Formula	Case	Method	Remark	Quadrupole coupling C_Q of ¹⁷O [MHz]
amorphous mixed oxide of indium, gallium and zinc in the atomic proportions 3:1:1	O atom (bonded to 3 In and 1 Zn at 2.01 to 2.27 Å), melt-quench model no. 2, without defects	r²SCAN with semicore states	such values missed their lab check; a learned potential made the glass	-1.50